At the DFT-r2SCAN level, an O atom (bonded to 1 In and 2 Ga; 3.33 Å from the defect) at an O vacancy holding one H (charge -1; as H on metal; the missing O was bonded to 2 In, 1 Ga and 1 Zn; nearest metals Zn at 1.9 Å, Ga at 2.0 Å, In at 2.6 Å, In at 2.8 Å and Ga at 3.2 Å) in low-density amorphous InGaZnO4 (5.53 g/cm³) (remark: not checked against measurements; a learned potential made the glass; metals trap two of the electrons, and in HSE06 such forms are almost never as stable as charge +1; without the cell's charged background, about 0.2 eV higher per unit of positive charge; with the core hole its sign may differ) shows an initial-state O 1s core-level binding energy shift relative to the O average in the defect-free film of -0.29 eV and an initial-state contribution to the O 1s binding energy shift, referenced to the same atom with no defect present of -0.19 eV.